According to ωB97M-V//PBE0-D3(BJ) in PySCF, the gas-phase reaction Co(CF3)(CO)4 → Co(CO)4 + CF3 has a BDE at 298 K of 207.3 kJ mol⁻¹.
At the ωB97M(2)//PBE0-D3(BJ) level, the gas-phase reaction InMe2(OtBu) → InMe(OtBu) + Me (remark: not checked against measurements) shows a BDE at 298 K of 262.7 kJ mol⁻¹.
According to CCSD(T)//PBE0-D3(BJ), the gas-phase reaction InBr3(py) → InBr3 + pyridine (py: pyridine) has a BDE at 298 K of 131.4 kJ mol⁻¹.
At the PBE0-D3(BJ) level, the gas-phase reaction BiH2(nPr) → BiH2 + nPr (remark: not checked against measurements) shows a BDE at 298 K of 189.4 kJ mol⁻¹ and a reaction entropy change at 298 K, 1 bar of 175 J/(mol K).
At the ωB97M(2)//PBE0-D3(BJ) level, the gas-phase reaction WOCl4(SMe2) → WOCl4 + Me2S (remark: this method missed its lab check) shows a BDE at 298 K of 76.9 kJ mol⁻¹.
At the ωB97M(2)//PBE0-D3(BJ) level, the gas-phase reaction AlH2(NEt2) → AlH(NEt2) + H (remark: not checked against measurements) shows a BDE at 298 K of 361.6 kJ mol⁻¹.
According to ωB97M(2)//PBE0-D3(BJ), the gas-phase reaction Ir(thd)(C2H4)2 → Ir(thd)(C2H4) + C2H4 (thd: 2,2,6,6-tetramethyl-3,5-heptanedionato) (remark: not checked against measurements) has a BDE at 298 K of 247.3 kJ mol⁻¹.
At the CCSD(T)//PBE0-D3(BJ) level, the gas-phase reaction Zn(acac)2(NCMe) → Zn(acac)2 + MeCN (NCMe: acetonitrile, acac: acetylacetonato) (remark: not checked against measurements; a ligand is only loosely held) shows a BDE at 298 K of 23.3 kJ mol⁻¹.
At the ωB97M(2)//PBE0-D3(BJ) level, the gas-phase reaction La(SiH3)Cl2 → LaCl2 + SiH3 (remark: not checked against measurements) shows a BDE at 298 K of 228.6 kJ mol⁻¹.
At the r2SCAN-D4//PBE0-D3(BJ) level, the gas-phase reaction Cu(hfac)2(OH2) → Cu(hfac)2 + H2O (hfac: hexafluoroacetylacetonato) (remark: this method missed its lab check) shows a BDE at 298 K of 35.9 kJ mol⁻¹.
According to CCSD(T)//PBE0-D3(BJ), the gas-phase reaction Se(NEtMe)2 → Se(NEtMe) + NEtMe (remark: not checked against measurements) has a BDE at 298 K of 182.5 kJ mol⁻¹.
At the CCSD(T)//PBE0-D3(BJ) level, the gas-phase reaction W(CF3)Cl5 → WCl5 + CF3 (remark: spin-orbit coupling is treated only roughly) shows a BDE at 298 K of 87.3 kJ mol⁻¹.
According to ωB97M-V//PBE0-D3(BJ), the gas-phase reaction InMe2(NiPr2) → InMe2 + NiPr2 (remark: not checked against measurements) has a BDE at 298 K of 262.4 kJ mol⁻¹, a ΔGr at 298 K and 1 bar of 203 kJ mol⁻¹, a ΔGr at 500 K and 1 bar of 162 kJ mol⁻¹ and a ΔGr at 700 K and 1 bar of 121 kJ mol⁻¹.
At the ωB97M-V//PBE0-D3(BJ) level, the gas-phase reaction Ru(PhEt)(dmbd) → Ru(dmbd) + PhEt (PhEt: ethylbenzene, dmbd: 2,3-dimethylbutadiene) (remark: not checked against measurements; unsure, as CCSD(T) disagrees) shows a BDE at 298 K of 305.1 kJ mol⁻¹, a ΔGr at 298 K and 1 bar of 243 kJ mol⁻¹, a ΔGr at 500 K and 1 bar of 199 kJ mol⁻¹ and a ΔGr at 700 K and 1 bar of 157 kJ mol⁻¹.
At the ωB97M-V//PBE0-D3(BJ) level, the gas-phase reaction WCl(NH2)5 → W(NH2)5 + Cl shows a BDE at 298 K of 254.2 kJ mol⁻¹, a ΔGr at 298 K and 1 bar of 209 kJ mol⁻¹, a ΔGr at 500 K and 1 bar of 178 kJ mol⁻¹ and a ΔGr at 700 K and 1 bar of 147 kJ mol⁻¹.
According to PBE0-D3(BJ), the gas-phase reaction Cu(acac)(thf) → Cu(acac) + THF (acac: acetylacetonato, thf: tetrahydrofuran) (remark: this method missed its lab check) has a BDE at 298 K of 79.3 kJ mol⁻¹ and a reaction entropy change at 298 K, 1 bar of 153 J/(mol K).
According to PBE0-D3(BJ), the gas-phase reaction Y(SiH3)Cl2 → YCl2 + SiH3 (remark: not checked against measurements) has a BDE at 298 K of 232.0 kJ mol⁻¹ and a reaction entropy change at 298 K, 1 bar of 131 J/(mol K).
At the PBE0-D3(BJ) level, the gas-phase reaction Cu(nacnac)(PMe3) → Cu(nacnac) + PMe3 (nacnac: N,N'-dimethyl-2,4-pentanediiminato) (remark: this method missed its lab check) shows a BDE at 298 K of 144.7 kJ mol⁻¹ and a reaction entropy change at 298 K, 1 bar of 159 J/(mol K).
At the ωB97M-V//PBE0-D3(BJ) level, the gas-phase reaction Si(nPr)Cl3 → SiCl3 + nPr shows a BDE at 298 K of 387.6 kJ mol⁻¹, a ΔGr at 298 K and 1 bar of 330 kJ mol⁻¹, a ΔGr at 500 K and 1 bar of 288 kJ mol⁻¹ and a ΔGr at 700 K and 1 bar of 247 kJ mol⁻¹.
According to ωB97M(2)//PBE0-D3(BJ), the gas-phase reaction TiCl3(NSi2H6) → TiCl3 + NSi2H6 (NSi2H6: disilylamido) (remark: not checked against measurements) has a BDE at 298 K of 379.7 kJ mol⁻¹.
At the CCSD(T)//PBE0-D3(BJ) level, the gas-phase reaction GeH3 → GeH2 + H shows a BDE at 298 K of 239.8 kJ mol⁻¹.
According to ωB97M(2)//PBE0-D3(BJ), the gas-phase reaction Cu(OH) → Cu + OH (remark: not checked against measurements) has a BDE at 298 K of 318.8 kJ mol⁻¹.
At the PBE0-D3(BJ) level, the gas-phase reaction PCl2(NHtBu) → PCl2 + NHtBu (remark: not checked against measurements) shows a BDE at 298 K of 311.0 kJ mol⁻¹ and a reaction entropy change at 298 K, 1 bar of 191 J/(mol K).
According to CCSD(T)//PBE0-D3(BJ), the gas-phase reaction AlH2Br → AlHBr + H (remark: not checked against measurements) has a BDE at 298 K of 350.3 kJ mol⁻¹.
At the PBE0-D3(BJ) level, the gas-phase reaction ZrF4(NHMe2) → ZrF4 + HNMe2 (remark: not checked against measurements) shows a BDE at 298 K of 102.7 kJ mol⁻¹ and a reaction entropy change at 298 K, 1 bar of 153 J/(mol K).
According to PBE0-D3(BJ), the gas-phase reaction IrCp(C2H4)2 → IrCp(C2H4) + C2H4 (remark: not checked against measurements) has a BDE at 298 K of 211.3 kJ mol⁻¹ and a reaction entropy change at 298 K, 1 bar of 173 J/(mol K).
According to ωB97M-V//PBE0-D3(BJ), the gas-phase reaction BMe(NH2)2 → B(NH2)2 + Me (remark: not checked against measurements) has a BDE at 298 K of 446.3 kJ mol⁻¹, a ΔGr at 298 K and 1 bar of 399 kJ mol⁻¹, a ΔGr at 500 K and 1 bar of 365 kJ mol⁻¹ and a ΔGr at 700 K and 1 bar of 331 kJ mol⁻¹.
At the PBE0-D3(BJ) level, the gas-phase reaction Cu(Me-amd) → Cu + Me-amd (Me-amd: N,N'-dimethylacetamidinato) (remark: not checked against measurements) shows a BDE at 298 K of 236.7 kJ mol⁻¹ and a reaction entropy change at 298 K, 1 bar of 125 J/(mol K).
According to ωB97M(2)//PBE0-D3(BJ), the gas-phase reaction ScPhCl2 → ScCl2 + Ph (remark: not checked against measurements) has a BDE at 298 K of 337.8 kJ mol⁻¹.
At the r2SCAN-D4//PBE0-D3(BJ) level, the gas-phase reaction GaBr3(NH2Me) → GaBr3 + MeNH2 (remark: this method missed its lab check) shows a BDE at 298 K of 138.8 kJ mol⁻¹.
At the ωB97M-V//PBE0-D3(BJ) level, the gas-phase reaction ZrCl3(NEtMe) → ZrCl2(NEtMe) + Cl (remark: not checked against measurements) shows a BDE at 298 K of 488.8 kJ mol⁻¹, a ΔGr at 298 K and 1 bar of 450 kJ mol⁻¹, a ΔGr at 500 K and 1 bar of 422 kJ mol⁻¹ and a ΔGr at 700 K and 1 bar of 394 kJ mol⁻¹.
At the ωB97M-V//PBE0-D3(BJ) level, the gas-phase reaction Si(OH)2 → Si(OH) + OH (remark: not checked against measurements) shows a BDE at 298 K of 530.0 kJ mol⁻¹, a ΔGr at 298 K and 1 bar of 485 kJ mol⁻¹, a ΔGr at 500 K and 1 bar of 454 kJ mol⁻¹ and a ΔGr at 700 K and 1 bar of 423 kJ mol⁻¹.